Computed values

Q: What does rev-vdW-DF2//r²SCAN+rVV10 give for the reaction OH* + tBuOH → OtBu* + H2O (surface group's replacement) on (101)-oriented alpha-cristobalite SiO₂ with a silanol number of 4.9 OH/nm2 (all single silanols) (cell area 1.63 nm²) (remark: not checked against measurements)?
A: The reactant Ead (negative for exothermic adsorption) is -0.90 eV, the ΔE_rxn (separated reactants → separated products) is -0.15 eV, the reaction energy ΔE at the best site sampled, with reactants and products at infinite separation is -0.20 eV, the reaction energy ΔE from non-interacting reactants to adsorbed products, desorption not included is -0.73 eV and the desorption energy of the gaseous byproduct is 0.58 eV.

Q: What does r²SCAN+rVV10 give for the etch step (*Ge)GeCl3 + H(g) → *Ge• + GeHCl3(g) (H• breaking the last Ge-Ge back bond; once the site has reacted with 2 Cl2) on Cl-covered Si₀.₅Ge₀.₅(100) surface (2×1, 1 Cl on each dimer atom) (at a site with one Ge that starts bonded to Cl at 2.17, Cl at 2.17, Cl at 2.19 and Ge at 2.57 Å, whose 2.57 Å bond breaks, 1.22 nm² cell) (remark: not checked against measurements; includes the strain of a crowded layer; one random arrangement of the alloy)?
A: The initial-state adsorption energy Ead (negative for binding) is -0.06 eV.

Task: estimate the rev-vdW-DF2//r²SCAN+rVV10 result for the reaction GeCl4(g) → GeCl3* + Cl* (dissociative adsorption) at the two atoms of one dimer (bare Ge and bare Ge) on H/Ge(001)-(2×1), H-covered everywhere but the reaction site (2.56 nm² supercell) (remark: not checked against measurements).
Answer: pre-reaction adsorption energy, negative when bound -0.43 eV and energy of the product relative to the separated reactants -2.22 eV

Task: estimate the ωB97M-V//r²SCAN+rVV10 result for the reaction GeH4(g) + NH2* → NH(GeH3)* + H2(g) (exchange with a surface group; the two bonds swap partners) at a surface Ga atom on otherwise hydrogen-covered GaN(0001) surface (0.75 ML H coverage, H on an adjacent Ga, 1.05 nm² surface cell) (remark: not checked against measurements; the surface rearranged as it relaxed).
Answer: pre-reaction adsorption energy, negative when bound -0.63 eV, ΔE_rxn from the separated reactants to the separated products -0.01 eV, product-complex energy relative to the separated reactants (products adsorbed, not yet desorbed) -0.27 eV and desorption energy E_des (gaseous product) 0.27 eV